Simulation summary

When monoclinic NaGe [C2/c] is calculated with r2SCAN, the average net Bader charge per Na atom is 0.82 e and the average net Bader charge per Ge atom is -0.82 e.

We ran r2SCAN+U+rVV10 on monoclinic NiAg2Na2Cl6 [C2/m] and found that its average net Bader charge per Na atom is 0.87 e, its average net Bader charge per Ag atom is 0.62 e, its average net Bader charge per Ni atom is 1.17 e and its average net Bader charge per Cl atom is -0.69 e.

When monoclinic CuRhSr3 [P21/m] is calculated with r2SCAN, the average net Bader charge per Sr atom is 1.14 e, the average net Bader charge per Rh atom is -2.09 e and the average net Bader charge per Cu atom is -1.34 e.

When monoclinic Cu2K4Cs2O5 [C2] is calculated with r2SCAN+U, the average net Bader charge per Cs atom is 0.78 e, the average net Bader charge per K atom is 0.80 e, the average net Bader charge per Cu atom is 0.87 e and the average net Bader charge per O atom is -1.30 e.

When monoclinic SrLiBO3 [P21/c] is calculated with r2SCAN, the average net Bader charge per Li atom is 0.89 e, the average net Bader charge per Sr atom is 1.65 e, the average net Bader charge per B atom is 2.39 e and the average net Bader charge per O atom is -1.64 e.

When C17H14O8 [P-1] is calculated with r2SCAN+rVV10, the average net Bader charge per C atom is 0.46 e, the average net Bader charge per H atom is 0.12 e and the average net Bader charge per O atom is -1.17 e.

When cubic SiN2 [Pa-3] is calculated with r2SCAN, the average net Bader charge per Si atom is 3.16 e and the average net Bader charge per N atom is -1.58 e.

We ran r2SCAN on orthorhombic Ag3S2 [Fdd2] and found that its average net Bader charge per Ag atom is 0.43 e and its average net Bader charge per S atom is -0.64 e.

We ran r2SCAN on triclinic BaZn2B2O6 [P-1] and found that its average net Bader charge per Ba atom is 1.67 e, its average net Bader charge per Zn atom is 1.34 e, its average net Bader charge per B atom is 2.41 e and its average net Bader charge per O atom is -1.53 e.

We ran r2SCAN on tetragonal Ga2Ni9S2 [I-4m2] and found that its average net Bader charge per Ni atom is 0.05 e, its average net Bader charge per Ga atom is 0.45 e and its average net Bader charge per S atom is -0.67 e.

We ran r2SCAN on MnRh2Ir [I4/mmm] and found that its average net Bader charge per Mn atom is 0.93 e, its average net Bader charge per Rh atom is -0.23 e and its average net Bader charge per Ir atom is -0.48 e.

When orthorhombic BPBr6 [Pnma] is calculated with r2SCAN+rVV10, the average net Bader charge per B atom is 1.48 e, the average net Bader charge per P atom is 0.84 e and the average net Bader charge per Br atom is -0.39 e.

When trigonal In3Ag4Sc2 [P-3m1] is calculated with r2SCAN, the average net Bader charge per Sc atom is 1.51 e, the average net Bader charge per Ag atom is -0.70 e and the average net Bader charge per In atom is -0.08 e.

We ran r2SCAN on Ag3RuF6 [P21/c] and found that its average net Bader charge per Ag atom is 0.80 e, its average net Bader charge per Ru atom is 1.77 e and its average net Bader charge per F atom is -0.70 e.

We ran r2SCAN on tetragonal CuHoSb2 [P4/nmm] and found that its average net Bader charge per Ho atom is 1.60 e, its average net Bader charge per Cu atom is -0.10 e and its average net Bader charge per Sb atom is -0.75 e.

We ran r2SCAN on rhombohedral EuNa3F6 [R-3] and found that its average net Bader charge per Na atom is 0.90 e, its average net Bader charge per Eu atom is 2.28 e and its average net Bader charge per F atom is -0.83 e.